PET-OMAD-S (machine-learned potential) gives Mg2PdAl in P63/mmc an E_f of -0.50 eV/atom.

HSE06 predicts that monoclinic BiCu₂Sr₂Sb in C2/m has an E_f of -0.77 eV/atom.

r2SCAN+SOC predicts that trigonal SnGe₂Se₂Te in P3m1 (remark: doubtful: it includes the strain energy of another functional's geometry) has an E_f of -0.18 eV/atom.

rev-vdW-DF2 gives trigonal MoW₂Ta₃ in P3m1 (remark: doubtful: it includes the strain energy of another functional's geometry) an E_f of -0.08 eV/atom.

PET-OMat-S (machine-learned potential) predicts that monoclinic ZnCaP in C2/m has an E_f of -0.77 eV/atom.

HSE06 gives tetragonal Sn₂Ru in I4/mcm (remark: doubtful: it includes the strain energy of another functional's geometry) an E_f of -0.20 eV/atom.

LDA gives MoSi2-type AlAu₂ in I4/mmm (remark: doubtful: it includes the strain energy of another functional's geometry) an E_f of -0.36 eV/atom. Experiment gives AlAu2 (γ) a formation enthalpy of -104.7 kJ/mol.

LDA predicts that monoclinic Bi₃SbSe₄Cl₄ in Cm has an E_f of -0.65 eV/atom.